DFT results

[one-shot HSE06 on r²SCAN+rVV10 orbitals and geometries] free-standing wurtzite (P6_3mc) AlN(10-10) slab with 6 cation layers, bare 3×2 supercell of 92 Å² with 1 Sc substituting for Al, dopants in the surface cation layer (remark: the same calculation in r2SCAN+rVV10 missed its lab check): segregation energy from the film's middle (negative if favorable) = -1.085 eV per Sc
[LDA on r²SCAN+rVV10 geometries] freestanding anatase (I41/amd) TiO2 (101) slab with 6 cation layers, unpassivated slab, 2×1 in-plane supercell, 2 Sc in place of Ti and 1 missing O per 39 Å², dopants in the second cation plane (remark: the same calculation in r2SCAN+rVV10 missed its lab check): segregation energy from the film's middle (negative if favorable) = -0.007 eV per Sc
[LDA on r²SCAN+rVV10 geometries] a free-standing (10-10) film of 6 cation layers cut from wurtzite (P63mc) GaN, 2×1 cell, bare, doped with 1 Sc for Ga per 33 Å² cell, dopants in the second cation layer (remark: the same calculation in r2SCAN+rVV10 missed its lab check): segregation energy from the film's middle (negative if favorable) = -0.043 eV per Sc
[one-shot HSE06 on r²SCAN+rVV10 orbitals and geometries] a free-standing (-111) film of 6 cation layers cut from monoclinic (P21/c) Hf0.5Zr0.5O2, Hf and Zr in alternate planes, bare, doped with 2 Sc for Hf and 1 O vacancy per 44 Å² cell, dopants in the outermost cation layer (remark: the same calculation in r2SCAN+rVV10 missed its lab check): segregation energy from the film's middle (negative if favorable) = -0.616 eV per Sc